Formula; Space group; Case; Functional; Remark; Quadrupolar coupling constant of ⁹¹Zr [MHz]; EFG asymmetry parameter η; Local spin population from Voronoi analysis [electrons]; Spin-up minus spin-down s occupation in the atom's PAW sphere [electrons]; Atomic d spin population ρd (PAW sphere) [electrons]
monoclinic ZrO2; P21/c; interstitial O, charge +1, spin 1/2, about C1 symmetry, nucleus: Zr with 8 O at 2.07 to 2.59 Å, 2.59 Å from the atom with the most spin; DFT-HSE06; this charge is never the stable one; -26.7; 0.10; -0.004; -0.001; -0.003